Relaxed structures from a DFT study of an O vacancy near the interface of amorphous ZrO2 on amorphous Al2O3

They can include metastable forms and reference structures, such as a clean host or a free molecule. Learned potentials proposed many of the starting structures, and made any amorphous part.

A periodic cell (Al52O157Zr40, charge +1, net moment 1 μB), relaxed in r2SCAN:
249
Lattice="11 0 0 0 11 0 0 0 23.5601" pbc="T T T"
O 0.703 4.513 0.113
Zr 0.007 6.545 0.198
Zr 1.107 9.477 0.309
Zr 4.614 2.252 0.446
O 2.31 0.147 0.495
O 9.592 3.091 0.521
O 3.839 5.37 0.496
O 6.937 7.173 0.528
Zr 8.095 1.783 0.792
O 9.863 8.17 1.005
Zr 7.905 8.87 1.023
Zr 4.412 10.004 1.042
O 8.512 10.905 1.347
O 1.361 7.642 1.438
O 4.306 7.748 1.443
O 0.834 1.933 1.615
O 7.439 4.945 1.592
O 6.217 9.789 1.781
Zr 5.408 5.766 1.905
O 4.29 1.032 1.989
O 4.984 3.642 2.052
O 10.187 5.761 2.09
Zr 10.976 3.78 2.155
O 0.575 9.964 2.245
O 6.912 1.601 2.537
Zr 2.018 0.605 2.734
O 3.181 9.821 2.679
Zr 10.633 8.177 2.925
O 1.662 4.309 2.967
O 8.457 8.975 3.085
Zr 2.991 7.889 3.294
Zr 8.336 5.358 3.392
O 3.966 6.104 3.391
O 6.682 6.717 3.352
Zr 7.41 10.785 3.414
Zr 5.186 2.329 3.612
O 9.524 3.607 3.624
O 1.215 7.081 3.939
O 3.28 1.576 4.098
O 9.053 0.739 4.158
O 6.961 3.94 4.213
O 9.443 7.004 4.324
O 0.96 0.766 4.438
Zr 2.722 4.856 4.527
O 6.046 9.605 4.46
O 4.428 3.815 4.793
O 10.957 9.055 4.827
Zr 7.489 7.968 4.861
Zr 8.352 2.508 5.035
O 6.504 1.462 5.138
O 3.442 8.379 5.198
Zr 10.387 10.86 5.497
O 1.711 3.362 5.571
O 7.586 6.008 5.668
O 8.497 9.658 5.665
Zr 0.152 7.181 5.783
Zr 2.352 1.414 5.958
Zr 5.895 4.744 6.008
O 1.759 5.87 6.07
Zr 4.816 9.508 6.159
O 4.202 0.489 6.327
O 10.035 1.929 6.252
O 10.289 5.414 6.408
O 4.3 5.972 6.398
O 6.484 8.324 6.631
O 7.775 3.536 6.713
O 1.341 10.861 6.737
Zr 0.796 4.168 7.188
O 4.993 3.34 7.309
O 1.099 8.062 7.359
Zr 5.804 1.464 7.538
Zr 8.518 5.367 7.531
Zr 3.003 6.925 7.546
Zr 7.881 9.58 7.624
O 9.977 10.449 7.568
O 7.805 0.803 7.674
O 9.007 7.561 7.82
O 1.683 2.375 7.896
O 5.861 10.356 7.946
O 6.483 5.406 7.981
O 3.74 8.787 7.99
Zr 9.584 1.574 8.237
O 10.081 3.707 8.321
Zr 0.806 9.873 8.409
O 1.643 5.514 8.503
O 4.096 1.095 8.916
Zr 5.265 4.334 9.16
O 6.284 2.537 9.362
O 4.121 6.17 9.419
O 0.079 0.758 9.511
Zr 4.377 10.154 9.537
O 8.672 5.591 9.563
O 8.502 9.488 9.614
O 3.366 3.68 9.713
Zr 2.291 1.824 9.789
O 2.241 10.492 9.785
Zr 9.475 7.517 9.884
O 0.158 8.7 10.007
O 9.03 2.172 10.107
O 5.818 8.571 10.161
Zr 9.809 4.093 10.416
Zr 2.257 5.316 10.406
O 1.023 3.665 10.611
O 2.333 7.383 10.624
O 5.869 0.041 10.743
O 10.7 6.034 11.031
Zr 4.449 7.458 11.079
Zr 5.637 2.007 11.212
Zr 7.325 9.697 11.224
O 5.492 4.141 11.347
Zr 10.194 0.947 11.453
O 3.694 1.643 11.481
O 8.39 7.771 11.542
O 3.701 9.303 11.462
Zr 1.565 9.06 11.571
O 1.277 1.442 11.825
O 8.251 0.404 11.983
O 10.202 2.914 12.236
O 3.469 5.774 12.285
O 5.959 6.709 12.345
O 10.92 10.127 12.286
Al 0.951 3.216 12.368
Al 5.245 5.158 12.817
Al 10.751 6.212 12.784
Al 2.747 1.206 12.938
O 6.481 2.038 13.035
Al 7.519 7.268 13.046
O 1.012 7.481 13.044
O 0.884 4.876 13.181
O 7.118 9.074 13.181
O 2.109 10.422 13.433
O 9.022 6.009 13.461
Al 8.119 1.316 13.568
O 2.271 2.899 13.574
Al 2.486 6.583 13.677
O 4.243 0.598 13.84
O 9.87 0.818 13.836
O 6.578 4.506 13.986
Al 0.309 10.674 14.044
O 3.506 8.045 14.055
Al 8.305 4.529 14.293
Al 3.607 9.933 14.414
Al 5.638 1.425 14.458
O 8.653 2.825 14.473
O 4.55 5.625 14.54
O 7.064 0.398 14.791
Al 6.881 9.623 14.827
Al 1.61 4.069 14.863
O 6.827 7.223 14.871
O 0.895 1.172 15.087
Al 10.269 2.133 15.089
Al 4.91 7.419 15.058
O 2.069 5.8 15.253
O 5.188 9.341 15.265
Al 5.51 4.442 15.424
O 10.774 9.646 15.384
O 10.88 3.849 15.455
O 5.281 2.661 15.696
O 8.2 9.139 15.896
O 8.411 5.178 15.993
O 3.136 10.759 15.97
Al 8.19 7.304 16.099
Al 2.214 1.3 16.23
O 2.429 3.152 16.187
O 9.98 7.053 16.293
O 9.67 1.226 16.496
Al 10.275 5.183 16.599
Al 9.303 10.414 16.557
O 4.286 7.174 16.722
Al 0.048 8.443 16.656
Al 2.345 6.258 16.984
O 5.868 4.843 17.119
O 1.631 7.92 17.325
Al 4.241 10.305 17.306
Al 5.553 2.3 17.477
O 0.736 5.532 17.529
O 7.275 2.839 17.623
Al 7.657 4.685 17.581
O 7.333 7.067 17.648
O 5.375 0.605 17.711
O 8.028 0.01 17.803
Al 8.579 1.672 17.773
O 10.338 9.663 17.809
O 2.506 1.493 17.941
Al 5.565 7.514 17.905
Al 2.535 3.342 17.979
O 9.569 4.396 18.106
O 3.177 5.126 18.102
O 5.454 9.23 18.078
O 2.885 10.056 18.45
O 4.393 3.1 18.61
Al 4.872 4.916 18.671
Al 6.728 10.316 18.759
Al 2.054 8.626 18.903
O 1.115 3.52 19.088
Al 0.147 5.046 19.202
O 7.608 5.125 19.316
O 5.275 6.55 19.316
O 9.196 2.046 19.353
Al 7.973 7.004 19.438
Al 10.626 10.354 19.426
Al 2.594 0.505 19.497
O 9.7 6.904 19.638
O 7.548 8.893 19.573
O 0.774 0.634 19.724
Al 8.796 3.827 19.803
O 0.63 8.98 19.874
O 1.074 6.233 20.215
O 3.006 7.906 20.172
O 6.64 0.419 20.254
Al 0.871 2.317 20.371
O 2.641 2.016 20.488
O 5.266 4.418 20.453
Al 3.886 3.207 20.635
Al 10.949 7.549 20.637
O 9.381 10.735 20.581
Al 8.221 1.24 20.688
O 10.249 4.226 20.734
O 3.68 10.657 20.773
O 7.76 2.993 20.991
Al 2.65 6.311 21.033
Al 5.742 6.074 21.122
O 7.232 7.033 21.129
Al 7.189 8.776 21.294
Al 5.23 0.297 21.449
O 2.908 4.539 21.366
Al 3.921 8.903 21.355
O 4.998 2.216 21.605
O 5.602 9.392 21.662
Al 6.334 3.443 21.821
O 4.351 6.943 21.889
O 0.382 2.401 22.094
O 0.055 8.069 22.333
Al 9.445 10.609 22.345
O 8.412 1.019 22.466
O 6.427 5.064 22.506
Al 10.316 3.857 22.56
O 8.292 9.287 22.572
O 1.998 6.404 22.752
O 9.378 5.498 22.927
O 3.121 8.889 23.04
O 0.01 10.941 23.032
Al 2.477 4.554 23.149
O 5.093 0.354 23.235
O 2.739 2.779 23.435
Al 1.246 1.533 23.451
O 6.541 2.724 23.491
Al 7.719 5.683 23.522
Al 3.501 7.093 23.526

A periodic cell (Al52O157Zr40, charge +2), relaxed in HSE06:
249
Lattice="11 0 0 0 11 0 0 0 23.5601" pbc="T T T"
O 0.691 4.512 0.126
Zr 10.985 6.53 0.217
Zr 1.103 9.484 0.294
O 2.299 0.154 0.502
Zr 4.604 2.26 0.469
O 9.582 3.07 0.539
O 3.859 5.379 0.508
O 6.899 7.15 0.528
Zr 8.071 1.794 0.781
O 9.775 8.082 1.038
Zr 7.873 8.827 1.005
Zr 4.387 10.023 1.042
O 8.445 10.908 1.35
O 1.279 7.672 1.438
O 4.279 7.755 1.463
O 0.832 1.924 1.632
O 7.423 4.946 1.595
O 6.187 9.753 1.765
Zr 5.415 5.772 1.919
O 4.299 1.033 2.002
O 4.977 3.644 2.082
O 10.168 5.696 2.085
Zr 10.95 3.761 2.162
O 0.535 9.986 2.211
O 6.927 1.637 2.588
Zr 1.998 0.6 2.742
O 3.145 9.824 2.665
O 1.646 4.295 2.949
Zr 10.641 8.217 2.91
O 8.46 8.989 3.081
O 6.718 6.725 3.348
Zr 3.017 7.902 3.305
Zr 7.415 10.778 3.308
Zr 8.347 5.365 3.374
O 3.972 6.112 3.397
Zr 5.173 2.347 3.643
O 9.511 3.589 3.635
O 1.243 7.098 3.913
O 3.274 1.576 4.106
O 6.991 3.988 4.244
O 8.956 0.689 4.268
O 9.479 7.002 4.315
O 0.95 0.743 4.443
Zr 2.722 4.836 4.468
O 6.129 9.694 4.495
O 4.435 3.847 4.801
O 0.008 9.066 4.803
Zr 7.524 7.996 4.861
Zr 8.336 2.521 5.063
O 3.512 8.409 5.176
O 6.418 1.644 5.289
Zr 10.381 10.837 5.523
O 1.726 3.363 5.556
O 7.592 6.063 5.699
Zr 0.214 7.192 5.739
O 8.62 9.517 5.758
Zr 2.338 1.405 5.952
Zr 5.917 4.747 6.024
O 1.825 5.879 6.03
Zr 4.85 9.533 6.171
O 10.04 1.902 6.263
O 4.177 0.487 6.37
O 4.374 6.008 6.439
O 10.363 5.477 6.511
O 6.501 8.366 6.624
O 7.902 3.608 6.725
O 1.307 10.879 6.756
Zr 0.9 4.199 7.172
O 5.049 3.372 7.332
O 1.123 8.074 7.332
Zr 5.806 1.474 7.527
Zr 8.518 5.455 7.507
Zr 3.055 6.941 7.522
O 9.98 10.465 7.612
O 7.811 0.809 7.655
Zr 7.89 9.581 7.653
O 1.791 2.391 7.877
O 8.95 7.554 7.926
O 6.517 5.415 7.996
O 3.774 8.791 7.98
O 5.872 10.372 7.964
Zr 9.597 1.559 8.218
O 10.297 3.646 8.377
Zr 0.809 9.864 8.412
O 1.745 5.527 8.485
O 4.135 1.103 8.98
Zr 5.319 4.348 9.176
O 6.29 2.537 9.373
O 0.084 0.782 9.522
O 4.165 6.175 9.464
Zr 4.389 10.15 9.538
O 8.726 5.494 9.562
O 8.498 9.479 9.642
O 3.429 3.674 9.736
O 2.247 10.503 9.746
Zr 2.318 1.813 9.775
Zr 9.476 7.502 9.921
O 0.158 8.682 10.014
O 9.036 2.227 10.075
O 5.801 8.583 10.197
Zr 9.927 4.053 10.318
Zr 2.345 5.312 10.388
O 1.08 3.68 10.596
O 2.345 7.363 10.65
O 5.861 0.031 10.786
O 10.694 5.993 11.019
Zr 4.442 7.476 11.121
Zr 5.575 1.998 11.181
Zr 7.323 9.697 11.231
O 5.549 4.143 11.35
Zr 10.202 0.956 11.449
O 3.664 9.31 11.444
O 3.644 1.653 11.498
O 8.37 7.728 11.529
Zr 1.553 9.035 11.587
O 1.236 1.468 11.846
O 8.278 0.409 11.958
O 10.193 3.017 12.148
O 3.478 5.746 12.267
O 10.928 10.148 12.266
Al 0.955 3.239 12.371
O 5.95 6.721 12.364
Al 5.261 5.152 12.817
Al 10.745 6.183 12.768
Al 2.713 1.209 12.961
O 6.46 2.018 12.991
O 0.982 7.473 13.022
Al 7.523 7.257 13.058
O 0.914 4.895 13.183
O 7.199 9.07 13.173
O 9.02 5.958 13.428
O 2.094 10.42 13.442
Al 8.108 1.321 13.54
O 2.238 2.897 13.595
Al 2.453 6.545 13.661
O 9.899 0.875 13.78
O 4.211 0.615 13.856
O 6.586 4.499 13.989
O 3.471 8.013 14.012
Al 0.299 10.685 14.044
Al 8.302 4.533 14.33
Al 5.629 1.428 14.434
O 8.657 2.831 14.431
Al 3.605 9.928 14.416
O 4.552 5.607 14.522
O 7.059 0.398 14.757
Al 6.887 9.621 14.8
Al 1.601 4.059 14.892
O 6.854 7.206 14.857
Al 4.895 7.411 15.019
O 0.88 1.159 15.116
Al 10.259 2.138 15.092
O 5.195 9.297 15.135
O 2.064 5.79 15.258
Al 5.51 4.44 15.422
O 10.737 9.657 15.374
O 10.864 3.855 15.456
O 5.288 2.657 15.687
O 8.172 9.15 15.91
O 8.412 5.171 16.014
O 3.15 10.748 15.99
Al 8.175 7.324 16.114
Al 2.207 1.29 16.244
O 2.417 3.134 16.202
O 9.96 7.067 16.293
O 9.621 1.229 16.474
Al 10.259 5.193 16.616
Al 9.275 10.421 16.568
O 4.285 7.174 16.69
Al 0.028 8.461 16.656
Al 2.329 6.269 16.982
O 5.854 4.836 17.119
O 1.609 7.931 17.334
Al 4.174 10.372 17.398
Al 5.543 2.324 17.478
O 0.719 5.549 17.534
O 7.265 2.852 17.624
Al 7.638 4.697 17.596
O 7.309 7.065 17.649
O 8.004 0.017 17.81
O 5.36 0.632 17.76
Al 8.553 1.675 17.774
O 10.333 9.689 17.808
Al 5.54 7.532 17.888
O 2.51 1.479 17.955
Al 2.537 3.338 17.989
O 5.41 9.254 18.043
O 9.563 4.411 18.128
O 3.158 5.135 18.092
O 2.822 10.066 18.5
O 4.374 3.116 18.604
Al 4.847 4.93 18.665
Al 6.688 10.336 18.754
Al 2.002 8.623 18.928
O 1.113 3.527 19.083
Al 0.142 5.044 19.204
O 7.592 5.126 19.328
O 5.255 6.564 19.302
O 9.168 2.043 19.352
Al 7.936 7.01 19.446
Al 10.6 10.37 19.436
Al 2.546 0.523 19.537
O 7.489 8.9 19.56
O 0.735 0.661 19.747
O 9.657 6.916 19.671
Al 8.784 3.825 19.809
O 0.58 8.984 19.895
O 1.039 6.237 20.241
O 2.962 7.918 20.201
O 6.615 0.418 20.272
Al 0.835 2.353 20.39
O 2.61 2.041 20.501
O 5.231 4.432 20.45
O 9.344 10.731 20.586
Al 8.196 1.24 20.691
Al 3.856 3.228 20.657
O 10.259 4.175 20.739
Al 10.909 7.551 20.663
O 3.65 10.674 20.794
O 7.74 2.991 20.993
Al 5.72 6.081 21.116
Al 2.617 6.323 21.063
O 7.195 7.055 21.13
Al 7.151 8.798 21.283
O 2.882 4.555 21.394
Al 3.894 8.917 21.364
Al 5.202 0.309 21.462
O 4.971 2.234 21.622
O 5.569 9.408 21.671
Al 6.314 3.446 21.816
O 4.33 6.951 21.888
O 0.38 2.393 22.127
Al 9.419 10.606 22.346
O 0.032 8.053 22.365
O 8.401 1.027 22.475
O 6.421 5.064 22.488
Al 10.312 3.845 22.579
O 8.253 9.291 22.581
O 1.992 6.412 22.795
O 9.365 5.474 22.93
O 10.986 10.908 23.034
O 3.115 8.898 23.058
O 5.068 0.371 23.248
Al 2.473 4.568 23.177
Al 1.258 1.553 23.472
O 6.523 2.727 23.5
O 2.742 2.795 23.466
Al 7.704 5.668 23.518
Al 3.515 7.095 23.53

A periodic cell (Al52O157Zr40, charge +1, net moment 1 μB), relaxed in HSE06:
249
Lattice="11 0 0 0 11 0 0 0 23.5601" pbc="T T T"
O 0.723 4.519 0.133
Zr 10.941 6.526 0.216
Zr 1.104 9.528 0.225
O 2.311 0.191 0.444
Zr 4.723 2.265 0.457
O 3.868 5.443 0.514
O 6.796 7.128 0.503
O 9.633 3.026 0.582
Zr 8.124 1.724 0.728
Zr 7.792 8.826 1.042
O 9.624 7.955 1.083
Zr 4.361 10.049 1.052
O 8.457 10.842 1.282
O 1.167 7.743 1.357
O 4.231 7.813 1.475
O 0.947 1.99 1.631
O 7.428 4.969 1.585
O 6.139 9.787 1.805
Zr 5.437 5.799 1.896
O 4.238 1.052 1.977
O 5.002 3.66 2.039
O 10.161 5.626 2.07
O 0.502 10.077 2.145
Zr 10.988 3.774 2.206
O 6.837 1.583 2.352
O 3.118 9.838 2.705
Zr 2.02 0.634 2.759
Zr 10.624 8.36 2.849
O 1.676 4.325 3.014
O 8.408 9.043 3.093
O 6.728 6.759 3.315
Zr 8.366 5.38 3.36
O 3.99 6.123 3.395
Zr 3.066 7.925 3.365
Zr 7.38 10.848 3.377
Zr 5.213 2.312 3.575
O 9.554 3.627 3.676
O 1.23 7.304 3.816
O 9.075 0.748 4.064
O 3.315 1.554 4.133
O 6.999 3.947 4.188
O 9.483 7.041 4.262
O 0.974 0.82 4.442
Zr 2.832 4.783 4.512
O 6.046 9.625 4.465
O 4.512 3.744 4.811
Zr 7.512 8.018 4.83
O 10.933 9.13 4.776
O 6.597 1.382 4.887
Zr 8.383 2.508 4.993
O 3.513 8.37 5.316
Zr 10.373 10.906 5.48
O 7.636 6.048 5.622
O 1.79 3.401 5.661
Zr 0.173 7.245 5.65
O 8.518 9.678 5.683
O 1.789 5.963 5.842
Zr 2.38 1.445 5.987
Zr 5.969 4.716 5.999
O 9.968 1.857 6.219
Zr 4.921 9.617 6.206
O 4.361 5.926 6.263
O 4.244 0.568 6.439
O 10.411 5.546 6.53
O 7.875 3.602 6.648
O 6.522 8.371 6.615
O 1.317 10.927 6.737
Zr 3.067 7.114 7.156
O 1.109 8.133 7.229
O 5.158 3.353 7.35
Zr 0.939 4.304 7.261
Zr 8.559 5.421 7.466
Zr 7.925 9.578 7.638
O 9.98 10.457 7.569
O 7.796 0.831 7.723
Zr 5.815 1.49 7.768
O 1.795 2.416 7.949
O 6.544 5.454 7.936
O 8.944 7.588 7.876
O 3.812 8.811 7.968
O 5.9 10.335 8.003
Zr 9.606 1.564 8.229
O 10.216 3.612 8.214
O 2.131 5.624 8.292
Zr 0.811 9.902 8.397
O 4.248 1.117 9.109
Zr 5.418 4.42 9.239
O 0.074 0.734 9.52
O 6.383 2.583 9.451
O 8.76 5.511 9.497
O 8.501 9.47 9.64
Zr 4.4 10.099 9.594
O 3.568 3.651 9.678
O 2.292 10.577 9.65
Zr 2.357 1.825 9.811
O 4.375 6.156 9.752
Zr 9.472 7.5 9.896
O 0.193 8.666 9.98
O 9.13 2.257 10.067
Zr 10.098 4.159 10.222
Zr 2.467 5.325 10.262
O 5.758 8.592 10.332
O 1.265 3.67 10.655
O 5.883 0.031 10.816
O 2.339 7.305 10.786
O 10.611 6.048 11.088
Zr 5.566 2.005 11.209
Zr 7.346 9.693 11.244
Zr 4.402 7.49 11.32
Zr 10.197 1.032 11.438
O 5.615 4.113 11.409
O 3.572 9.363 11.446
O 8.338 7.698 11.504
O 3.639 1.701 11.562
Zr 1.489 8.997 11.636
O 1.243 1.444 11.864
O 8.281 0.428 11.954
O 10.264 3.072 12.12
O 3.474 5.647 12.313
O 10.897 10.136 12.266
Al 1.007 3.263 12.384
O 5.943 6.694 12.465
Al 10.708 6.18 12.816
Al 5.25 5.106 12.852
Al 2.692 1.193 12.987
O 6.438 1.982 13.027
Al 7.538 7.239 13.065
O 0.924 7.485 13.087
O 0.933 4.929 13.228
O 7.25 9.051 13.19
Al 8.094 1.298 13.548
O 8.996 5.968 13.484
O 2.065 10.388 13.476
O 2.226 2.88 13.641
Al 2.385 6.456 13.622
O 9.895 0.877 13.776
O 4.186 0.583 13.878
O 3.486 7.932 13.898
O 6.583 4.454 14.027
Al 0.269 10.669 14.032
Al 8.293 4.513 14.342
O 8.658 2.815 14.427
Al 3.586 9.9 14.411
Al 5.615 1.379 14.457
O 4.552 5.548 14.565
O 7.05 0.354 14.773
Al 6.873 9.57 14.809
Al 1.6 4.045 14.924
O 6.845 7.195 14.879
Al 4.881 7.35 14.983
O 0.868 1.133 15.132
Al 10.257 2.123 15.087
O 5.167 9.242 15.083
O 2.072 5.773 15.274
Al 5.506 4.385 15.444
O 10.701 9.641 15.367
O 10.861 3.837 15.471
O 5.276 2.607 15.712
O 8.154 9.12 15.936
O 8.415 5.138 16.035
O 3.135 10.709 16.003
Al 8.164 7.298 16.121
O 2.414 3.105 16.221
Al 2.195 1.262 16.255
O 9.951 7.048 16.302
O 9.604 1.205 16.459
Al 10.259 5.177 16.623
Al 0.016 8.447 16.646
Al 9.263 10.398 16.56
O 4.253 7.154 16.67
Al 2.35 6.265 16.978
O 5.846 4.801 17.133
O 1.598 7.924 17.325
Al 4.131 10.364 17.432
Al 5.538 2.292 17.497
O 0.726 5.543 17.527
O 7.261 2.824 17.628
Al 7.625 4.669 17.601
O 7.286 7.026 17.644
O 5.346 0.601 17.774
Al 8.544 1.643 17.76
O 10.335 9.683 17.802
O 7.984 10.991 17.799
Al 5.516 7.506 17.869
O 2.508 1.45 17.967
Al 2.546 3.312 17.998
O 5.373 9.228 18.025
O 9.589 4.383 18.144
O 3.155 5.116 18.095
O 2.779 10.06 18.527
O 4.367 3.09 18.608
Al 4.836 4.904 18.669
Al 6.663 10.308 18.736
Al 1.963 8.61 18.926
O 1.124 3.508 19.074
Al 0.162 5.019 19.181
O 9.184 1.997 19.327
O 7.601 5.09 19.326
O 5.242 6.544 19.291
Al 7.911 6.974 19.432
Al 10.585 10.36 19.437
O 7.447 8.858 19.536
Al 2.509 0.527 19.564
O 9.633 6.874 19.646
O 0.701 0.666 19.775
Al 8.811 3.784 19.794
O 0.548 8.96 19.9
O 6.593 0.4 20.244
O 1.018 6.217 20.237
O 2.939 7.911 20.186
Al 0.792 2.378 20.418
O 5.218 4.416 20.442
O 2.582 2.049 20.524
O 9.28 10.659 20.54
Al 8.184 1.2 20.646
Al 10.866 7.517 20.649
Al 3.835 3.224 20.687
O 10.304 4.053 20.749
O 3.63 10.686 20.797
O 7.727 2.953 20.927
Al 5.693 6.067 21.114
Al 2.596 6.332 21.062
O 7.181 7.019 21.118
Al 7.115 8.759 21.26
Al 3.875 8.921 21.339
O 2.88 4.575 21.397
Al 5.2 0.296 21.451
O 4.975 2.224 21.619
O 5.546 9.4 21.619
Al 6.33 3.436 21.772
O 4.32 6.962 21.872
O 0.44 2.368 22.19
O 10.934 7.987 22.344
Al 9.342 10.515 22.305
O 8.404 0.993 22.413
O 6.399 5.045 22.47
Al 10.335 3.807 22.628
O 8.171 9.236 22.583
O 1.992 6.445 22.792
O 9.341 5.41 22.913
O 10.913 10.754 22.926
O 3.118 8.921 23.028
O 5.113 0.353 23.242
Al 2.503 4.628 23.189
O 6.603 2.728 23.433
Al 1.453 1.703 23.501
O 2.864 2.871 23.46
Al 7.682 5.668 23.498
Al 3.516 7.139 23.522

A periodic cell (Al52O157Zr40), relaxed in HSE06:
249
Lattice="11 0 0 0 11 0 0 0 23.5601" pbc="T T T"
Al 3.266 7.14 0.099
O 0.698 4.513 0.163
Zr 0.007 6.559 0.176
Zr 4.62 2.238 0.431
Zr 1.093 9.47 0.401
O 9.603 3.082 0.534
O 7.111 7.28 0.472
O 2.284 0.151 0.591
O 3.72 5.417 0.562
Zr 8.117 1.784 0.813
O 10.084 8.281 1.065
Zr 8.033 8.924 1.073
Zr 4.469 9.981 1.061
O 1.647 7.56 1.272
O 4.362 7.76 1.44
O 8.574 10.94 1.405
O 7.4 5.008 1.596
O 0.858 1.956 1.689
O 6.297 9.814 1.762
Zr 5.316 5.767 1.907
O 4.326 1.06 1.995
O 4.979 3.653 2.005
O 10.215 5.856 2.111
Zr 10.995 3.82 2.178
O 0.738 9.816 2.39
O 6.939 1.611 2.555
O 3.301 9.853 2.7
Zr 2.072 0.587 2.772
O 1.58 4.327 3.13
Zr 10.63 8.059 3.07
O 8.482 8.952 3.12
Zr 2.968 7.916 3.258
Zr 8.261 5.344 3.4
O 3.916 6.12 3.387
O 6.639 6.707 3.369
Zr 7.4 10.795 3.451
Zr 5.178 2.368 3.591
O 9.467 3.606 3.565
O 1.24 7.094 3.917
O 3.299 1.563 4.129
O 9.064 0.72 4.181
O 6.929 3.918 4.204
O 9.38 6.955 4.381
O 0.982 0.724 4.476
O 6.063 9.572 4.472
Zr 2.675 4.97 4.64
O 4.409 3.89 4.706
Zr 7.461 7.959 4.862
Zr 8.342 2.491 4.999
O 10.885 8.96 4.97
O 6.502 1.413 5.076
O 3.469 8.392 5.136
Zr 10.389 10.831 5.522
O 1.831 3.381 5.676
O 7.515 5.98 5.676
O 8.471 9.669 5.655
Zr 2.334 1.385 5.975
Zr 5.833 4.737 5.987
Zr 10.917 7.156 6.066
O 1.615 5.922 6.167
Zr 4.784 9.437 6.164
O 4.147 0.403 6.324
O 10.009 1.917 6.266
O 10.231 5.181 6.292
O 4.16 5.883 6.471
O 7.754 3.487 6.663
O 6.515 8.316 6.651
O 1.28 10.858 6.782
O 4.928 3.239 7.192
Zr 0.757 4.122 7.225
O 1.122 8.088 7.446
Zr 5.729 1.383 7.502
Zr 8.514 5.27 7.481
O 7.77 0.805 7.649
O 9.399 7.331 7.608
Zr 7.817 9.696 7.576
O 9.92 10.457 7.588
Zr 2.881 6.894 7.695
O 1.583 2.309 7.925
O 6.453 5.287 7.951
O 3.781 8.721 7.973
O 5.828 10.33 7.951
Zr 9.559 1.592 8.241
O 10.017 3.719 8.402
O 1.585 5.421 8.54
Zr 0.748 9.87 8.455
O 4.012 0.985 8.934
Zr 5.159 4.215 9.034
O 6.179 2.393 9.243
O 0.012 0.726 9.521
O 8.624 5.61 9.499
O 4.143 6.037 9.457
O 8.369 9.248 9.489
Zr 4.325 10.018 9.572
O 3.281 3.61 9.733
Zr 2.253 1.782 9.797
O 2.198 10.406 9.819
Zr 9.462 7.447 9.92
O 0.069 8.683 10.027
O 8.961 2.159 10.1
O 5.791 8.512 10.188
O 2.293 7.364 10.256
Zr 9.596 4.064 10.542
Zr 2.222 5.299 10.469
O 0.908 3.717 10.645
O 5.825 10.959 10.735
Zr 5.571 1.912 11.125
O 5.614 4.045 11.069
O 10.581 6.02 11.097
Zr 4.541 7.234 11.109
Zr 7.293 9.62 11.203
Zr 10.194 0.882 11.457
O 3.66 1.609 11.478
Zr 1.564 8.916 11.545
O 3.668 9.067 11.454
O 8.497 7.869 11.627
O 1.248 1.456 11.779
O 8.249 0.322 11.934
Al 6.85 4.771 12.09
O 6.241 6.512 12.14
O 10.128 2.83 12.213
O 3.26 5.929 12.205
O 10.966 10.117 12.268
Al 0.864 3.2 12.369
Al 10.788 6.243 12.847
Al 2.709 1.228 12.941
O 6.473 2.081 12.922
O 1.126 7.446 12.996
Al 7.55 7.307 13.111
O 0.719 4.79 13.234
O 6.952 9.069 13.16
O 2.106 10.481 13.408
Al 8.114 1.352 13.493
O 2.182 2.884 13.569
O 9.117 6.192 13.642
O 9.854 0.803 13.807
Al 2.761 6.59 13.807
O 4.229 0.658 13.853
O 6.733 4.656 13.944
Al 0.318 10.68 14.038
O 3.535 8.195 14.164
Al 8.452 4.575 14.323
Al 5.628 1.526 14.412
Al 3.565 10.018 14.436
O 8.652 2.832 14.456
O 4.428 5.901 14.645
O 7.048 0.461 14.694
Al 6.854 9.697 14.818
Al 1.521 4.079 14.854
O 6.807 7.31 14.917
O 0.835 1.184 15.116
Al 10.226 2.122 15.099
Al 5.491 4.663 15.213
Al 4.911 7.559 15.197
O 1.98 5.819 15.261
O 5.188 9.494 15.421
O 10.781 9.652 15.381
O 5.266 2.887 15.49
O 10.802 3.857 15.499
O 8.206 9.2 15.845
O 8.426 5.221 16.036
O 3.022 10.755 15.963
Al 8.184 7.364 16.134
Al 2.178 1.314 16.242
O 2.366 3.171 16.185
O 9.962 7.102 16.386
O 9.588 1.225 16.488
Al 9.309 10.431 16.548
Al 10.239 5.204 16.653
Al 0.052 8.477 16.676
O 4.334 7.387 16.865
O 5.852 4.888 17.037
Al 2.247 6.252 16.997
Al 4.342 10.329 17.163
O 5.248 0.802 17.266
Al 5.483 2.475 17.266
O 1.618 7.929 17.335
O 7.234 2.858 17.533
Al 7.615 4.657 17.542
O 0.704 5.521 17.562
O 7.344 7.183 17.706
Al 8.478 1.655 17.757
O 10.354 9.72 17.81
O 8.014 10.974 17.836
O 2.455 1.53 17.95
Al 2.522 3.372 17.972
Al 5.605 7.664 18.024
O 9.579 4.378 18.142
O 3.17 5.18 18.07
O 5.555 9.4 18.198
O 2.987 10.072 18.407
O 4.388 3.172 18.56
Al 4.877 4.994 18.611
Al 2.127 8.661 18.878
Al 6.924 10.211 18.944
O 1.149 3.544 19.148
Al 0.133 5.044 19.242
O 9.097 2.059 19.325
O 7.595 5.114 19.267
O 5.292 6.591 19.359
Al 10.677 10.382 19.43
Al 2.658 0.501 19.46
Al 7.994 6.945 19.483
O 9.723 6.837 19.684
O 7.659 8.822 19.739
O 0.836 0.634 19.767
Al 8.798 3.834 19.791
O 0.66 8.98 19.833
O 1.111 6.234 20.186
O 3.023 7.923 20.179
O 6.669 0.421 20.281
Al 0.977 2.313 20.409
O 5.309 4.436 20.44
O 2.73 2.005 20.469
Al 3.949 3.223 20.589
Al 10.998 7.548 20.614
O 9.425 10.788 20.573
Al 8.231 1.28 20.719
O 10.239 4.218 20.76
O 3.715 10.633 20.775
Al 2.675 6.313 21.027
O 7.8 3.04 21.054
Al 5.681 6.073 21.179
O 7.236 6.938 21.189
O 2.958 4.529 21.363
Al 7.218 8.669 21.447
Al 3.933 8.878 21.402
Al 5.241 0.278 21.454
O 5.034 2.226 21.605
O 5.635 9.36 21.697
Al 6.349 3.457 21.854
O 4.293 6.952 21.944
O 0.432 2.41 22.119
O 0.038 8.054 22.316
Al 9.495 10.632 22.327
O 8.438 1.019 22.487
Al 10.319 3.848 22.577
O 6.343 5.064 22.597
O 8.374 9.302 22.608
O 1.924 6.349 22.677
O 9.385 5.492 22.962
Al 2.465 4.549 23.131
O 3.094 8.929 23.064
O 0.029 10.945 23.085
O 5.059 0.344 23.232
Al 1.247 1.543 23.517
O 6.555 2.691 23.507
O 2.748 2.78 23.454
Al 7.709 5.714 23.518
